First-principles data

Q: What does HSE06 give for Sc/Ta co-doped tetragonal Hf0.5Zr0.5O2 (P42/nmc) with 12.5% Sc and 12.5% Ta on the cation sites (fully relaxed, single Hf12Zr12Sc4Ta4O64 SQS) (remark: not checked against measurements; the tetragonal cell is distorted, and is tetragonal only on average)?
A: The mean high-frequency relative permittivity is 4.55.

Q: What does PBEsol give for tetragonal P42/nmc ZrO2 with Sc substituting 6.25% of the cation sites and charge-compensating vacancies on 1.56% of the O sites (epitaxially strained to the (001) plane of the polar phase at -3% biaxial strain, in its own lowest-energy orientation, single Zr30Sc2O63 SQS) (remark: not checked against measurements)?
A: The mean high-frequency relative permittivity is 5.54.

Q: What does HSE06 give for yttrium- and cerium-doped Pca2_1 ZrO2 with the two dopants on 12.5% and 6.25% of the cation sites respectively and 3.12% of the O sites vacant for charge compensation (fully relaxed, single Zr26Y4Ce2O62 SQS) (remark: not checked against measurements; the polar phase is strongly distorted)?
A: The mean high-frequency relative permittivity is 4.59.

Q: What does r2SCAN give for polar orthorhombic (Pca21) HfO2 with Ni on 6.25% of the cation sites and compensating vacancies on 3.12% of the O sites (stress-free, one quasi-random Hf30Ni2O62 cell) (remark: not checked against measurements)?
A: The mean high-frequency relative permittivity is 4.67.

Task: estimate the LDA result for Sc-doped monoclinic ZrO2 (P21/c) with Sc on 18.8% of cation sites and charge-compensating vacancies on 4.69% of O sites (fully relaxed, single Zr26Sc6O61 SQS) (remark: not checked against measurements).
Answer: mean high-frequency relative permittivity 5.09

Task: estimate the LDA result for polar orthorhombic (Pca21) Hf0.5Zr0.5O2 with La on 6.25% of the cation sites, Ga on 6.25% of the cation sites and compensating vacancies on 3.12% of the O sites (stress-free, one quasi-random Hf14Zr14La2Ga2O62 cell) (remark: not checked against measurements).
Answer: mean high-frequency relative permittivity 5.25

Q: What does PBEsol give for the tetragonal P42/nmc phase of HfO2 with 1.56% of the O sublattice left vacant without charge compensation (no external stress, supercell composition Hf32O63) (remark: not checked against measurements)?
A: The mean high-frequency relative permittivity is 5.36.

Q: What does r²SCAN+rVV10 give for tetragonal Y:ZrO2 (space group P42/nmc) with 6.25% Y on the cation sublattice, 1.56% compensating vacancies on the O sublattice and sequential dopant filling of adjacent cation layers perpendicular to the polar phase's c axis (no external stress, supercell composition Zr30Y2O63)?
A: The mean high-frequency relative permittivity is 5.03.

Task: estimate the HSE06 result for tetragonal (P42/nmc) HfO2 with uncompensated vacancies on 4.69% of the O sites (stress-free, Hf32O61 cell) (remark: not checked against measurements; the cell is held, and may deform if free).
Answer: mean high-frequency relative permittivity 4.91

Q: What does r2SCAN give for Be-doped monoclinic Hf0.5Zr0.5O2 (P21/c) with Be on 3.12% of cation sites and charge-compensating vacancies on 1.56% of O sites (fully relaxed, single Zr16Hf15BeO63 SQS) (remark: not checked against measurements)?
A: The mean high-frequency relative permittivity is 4.63.

Q: What does LDA give for P-doped monoclinic HfO2 (P21/c) with 12.5% of cation sites doped and charge-compensating cation vacancies on 3.12% of cation sites (fully relaxed, single Hf27P4O64 SQS) (remark: not checked against measurements)?
A: The mean high-frequency relative permittivity is 4.64.

Task: estimate the r2SCAN result for tetragonal Hf0.5Zr0.5O2 in P42/nmc with Sn at 6.25% of the cation sites and uncompensated O vacancies at 1.56% of the O sites (fully relaxed, single Hf15Zr15Sn2O63 SQS) (remark: not checked against measurements; the tetragonal cell is distorted, and is tetragonal only on average).
Answer: mean high-frequency relative permittivity 4.94